DFT results

Q: What does r2SCAN give for Sc4AlB6 (space group Cmmm, #65)?
A: The shear modulus is 153 GPa and the Young's modulus is 346 GPa.

Q: What does r2SCAN+rVV10 give for CsBiSb (space group Fmmm, #69)?
A: The density is 5.07 g/cm³, the energy above competing phases is 124 meV/atom and the cohesive energy is 2.33 eV/atom.

Q: What does r2SCAN give for HgGe2O5(100) (space group C2/c, #15)?
A: The ionization potential is 7.21 eV.

Q: What does r2SCAN give for Ti2V2C3 (space group Cmmm, #65)?
A: The logarithmic mean energy of the phonons that couple is 38.8 meV and the product of λ and the phonons' mean square energy in r2SCAN is 696 meV².

Task: estimate the r2SCAN result for Lu5TiPt6 (space group Amm2, #38).
Answer: volume 19.9 Å³ per atom

Task: estimate the HSE06 result for AcCuO2 (space group R-3m, #166).
Answer: highest vibration at Γ, without the longitudinal shift, in HSE06 634 cm⁻¹, strength of the strongest infrared line in HSE06 1055 km/mol per formula unit, strength per volume of all the infrared lines in HSE06 24.00 km/mol per Å³, share of the strongest infrared line in the strength of all, in HSE06 56 % and frequency of the strongest infrared line in HSE06 278 cm⁻¹

Q: What does Boltzmann equation in r2SCAN give for BaPtO3 (barium platinate) (space group P63cm, #185) (temperature: 300)?
A: The mean lattice thermal conductivity at 300 K by the Boltzmann equation in r2SCAN is 9.17 W/(m K), the lattice thermal conductivity in r2SCAN at 300 K in the worst direction is 1.98 W/(m K), the ratio of the lattice thermal conductivity in r2SCAN at 300 K in the best direction to that in the worst is 11.9, the mean width of the phonons, as a share of their frequency, in r2SCAN at 300 K is 1.3 % and the share of the lattice thermal conductivity that is tunnelling between modes at 300 K by the Boltzmann equation in r2SCAN is 3.44 %.

Task: estimate the r2SCAN+rVV10 result for SmBi8(0001) (space group P-3m1, #164) (remark: perhaps lowered by a distortion).
Answer: surface energy 0.34 J/m²

Task: estimate the r2SCAN+rVV10 result for CrVO2(OH)2 (space group C2/m, #12) (temperature: 300).
Answer: share of the heat-carrying phonons' scattering that is by four-phonon collisions at 300 K by the Boltzmann equation in r2SCAN 8.2 % and free path beyond which half of the heat is carried at 300 K by the Boltzmann equation in r2SCAN 96.9 nm

Task: estimate the r2SCAN result for SrLa2Nb2WO12 (space group P21/c, #14).
Answer: bulk modulus 92 GPa

Q: What does r2SCAN+rVV10 give for ZrNi2Al4Si (space group I4/mmm, #139)?
A: The volume is 14.1 Å³ per atom.

Q: What does r2SCAN+rVV10 give for As2Te2S (space group R-3m)?
A: The bulk modulus is 37 GPa.

Q: What does anisotropic Eliashberg theory in PBEsol give for Sc3BN (space group R-3m, #166)?
A: The superconducting temperature by anisotropic Eliashberg theory is 0.0 K.

Task: estimate the r2SCAN result for MnCd2In4Sn2 (space group C2/m).
Answer: formation energy 0.06 eV per atom

Q: What does r2SCAN give for GeRuO4 (space group Cmmm, #65)?
A: The volume is 10.0 Å³ per atom.

Task: estimate the AMSET without the carriers' screening of phonons (r2SCAN's bands fitted to HSE06's, with spin-orbit coupling) result for half-Heusler LuNiSb.
Answer: share of polar phonons in the pure crystal's scattering of holes at 300 K 91 %, ratio of the best axis's peak power factor with holes at 300 K by AMSET to the worst axis's at that doping 1.0, peak power factor with holes at 300 K by AMSET along the best axis 28.7 μW/(cm K²), conductivity with 10¹⁹ holes per cm³ at 300 K by AMSET 440 S/cm and mobility with 10¹⁹ holes per cm³ at 300 K by AMSET 275 cm²/(V s)

Task: estimate the r2SCAN result for Cs2SnH6 (space group Fm-3m).
Answer: volume 19.8 Å³ per atom

Q: What does PBEsol give for 3R-CuRhO2?
A: The net magnetic moment is 0.00 μB per atom.

Task: estimate the DD-r2SCANH with spin-orbit coupling result for Ag2SiSeS2 (space group Cmc21, #36).
Answer: calculated band gap 2.44 eV

Q: What does Boltzmann equation in r2SCAN, with Be's mass set to 65.4 give for Be5PtTe6 (space group P42/mmc, #131) (temperature: 300, mass of: Be, mass: 65.4)?
A: The share of the lattice thermal conductivity that is tunnelling between modes at 300 K by the Boltzmann equation in r2SCAN, with one element's mass changed is 1.23 %, the share of the heat-carrying phonons' scattering that is by four-phonon collisions at 300 K by the Boltzmann equation in r2SCAN, with one element's mass changed is 7.8 %, the free path beyond which half of the heat is carried at 300 K by the Boltzmann equation in r2SCAN, with one element's mass changed is 79.6 nm, the lattice thermal conductivity along a at 300 K by the Boltzmann equation in r2SCAN, with one element's mass changed is 21.60 W/(m K), the lattice thermal conductivity along b at 300 K by the Boltzmann equation in r2SCAN, with one element's mass changed is 21.60 W/(m K) and the lattice thermal conductivity along c at 300 K by the Boltzmann equation in r2SCAN, with one element's mass changed is 6.99 W/(m K).

Task: estimate the r2SCAN result for BeTe (space group R3m).
Answer: formation energy -0.46 eV per atom

Q: What does r2SCAN give for LaCu2O4 (space group Cmmm, #65)?
A: The bulk modulus is 123 GPa.

Q: What does PBEsol give for BeAl3 (space group Pm-3m, #221)?
A: The density is 2.59 g/cm³, the energy above competing phases is 159 meV/atom and the states at Fermi level is 0.39 per eV per atom.

Task: estimate the r2SCAN result for Ca4HfN4 (space group P-1, #2).
Answer: electrons' distance to the next band at their edge 0.86 eV, holes' least distance to the next band, among the states near their edge 0.07 eV, hole mass in the lightest direction 1.62 mₑ, hole mass in the heaviest direction 9.03 mₑ, distance from the holes' edge to the other spin's 0.00 eV and holes' distance to the next band at their edge 0.26 eV

Task: estimate the AMSET without the carriers' screening of phonons (r2SCAN's bands fitted to HSE06's, with spin-orbit coupling) result for CuCdAlTe3 (space group Cm, #8).
Answer: mobility of electrons at 300 K by AMSET 654 cm²/(V s), peak power factor with electrons at 300 K by AMSET 4.5 μW/(cm K²), Seebeck coefficient with 10¹⁹ electrons per cm³ at 300 K by AMSET -101 μV/K, peak figure of merit with electrons at 300 K for an assumed lattice 0.12, mobility of electrons at 300 K by AMSET along the second-best axis 641 cm²/(V s) and rate at which polar phonons scatter electrons in the pure crystal at 300 K 17.0 per ps

Task: estimate the r2SCAN result for CaHf3Pt3CuSn3Sb (space group R3m, #160).
Answer: formation energy -0.95 eV per atom

Task: estimate the r2SCAN+rVV10 result for ZrTl3 (space group I4/mmm, #139).
Answer: shear modulus 23 GPa and Young's modulus 62 GPa

Q: What does PBEsol give for NbMoGa6 (space group P4/mmm)?
A: The bulk modulus is 141 GPa.

Q: What does r2SCAN+rVV10 give for Pb2CdGeTe4 (space group R-3m, #166)?
A: The bulk modulus is 50 GPa.

Task: estimate the r2SCAN result for Sr2PbTiO6 (space group P21/c, #14).
Answer: net magnetic moment 0.00 μB per atom

Task: estimate the r2SCAN result for Ta2MoC3 (space group P63/mmc, #194).
Answer: formation energy -0.44 eV per atom

Task: estimate the HSEsol result for Rb2I3O8(IO3) (space group P63, #173).
Answer: net magnetic moment 0.00 μB per atom